| Formula | Space group | System | Theory | Result | experimental value |
|---|---|---|---|---|---|
| cubic perovskite strontium titanium trioxide | - | Mg-on-Sr substitution (Mg_Sr), 1 out of 7 | DFT (PBEsol) | substitution energy E_sub 3.33 eV | - |
| ordered Mg0.5Zn0.5Se | R-3m | (10-10) face, t_film = 5.5 Å | HSEsol | IP 5.68 eV | - |
| GaAlO3 | R3c | (11-20) face, t_film = 9.8 Å | PW91 | electron affinity 4.82 eV | - |
| TiNbP2 | Imm2 | (100) face, t_film = 6.6 Å | rev-vdW-DF2 | electron work function 4.78 eV | - |
| bcc columbium | - | (001) face, t_film = 21.5 Å | DFT (PBE) | electron work function 3.60 eV | work function 4.02 eV (bcc, single crystal, (001) face) |
| K6CTe | C2/m | - | MACE-MPA-0 (machine-learned potential) | average volume per atom 49.8 Å³ per atom | - |
| SrPdCdGa2 | P4/nmm | (110) face, t_film = 6.6 Å | DFT (PBEsol) | surface energy per unit area 0.97 J/m² | - |
| PtNiGe2 | Pmc2_1 | (010) face, t_film = 6.1 Å | DFT (PBE) | electron work function 4.73 eV | - |